Calculations on a complex of a N substitutional and a Sn substitutional in diamond cubic silicon (Fd-3m, #227) (total magnetization (μB): 1 for q = 0, 0 for q = -1) with DD-r²SCAN (remark: such values missed their lab check) yield an E(q = 0, Req of q = -1) − E(q = 0, Req of q = 0) of 0.26 eV, a S (q = 0, from the q = -1 geometry) of 14, a ħω_eff, charge state q = 0, along the 0/-1 configuration coordinate of 18 meV, an E(q = -1, Req of q = 0) − E(q = -1, Req of q = -1) of 0.16 eV, a S (q = -1, from the q = 0 geometry) of 9.4 and a ħω_eff, charge state q = -1, along the 0/-1 configuration coordinate of 16 meV.
With HISS, we obtain for In at the Hf position in ferroelectric orthorhombic hafnium oxide (total magnetization (μB): 0 for q = -1, 1 for q = -2) (remark: one charge is never the lowest (negative U); from an extrapolated curve; such values missed their lab check) an E(q = -2, Req of q = -1) − E(q = -2, Req of q = -2) of 1.04 eV and a S (q = -2, from the q = -1 geometry) of 26.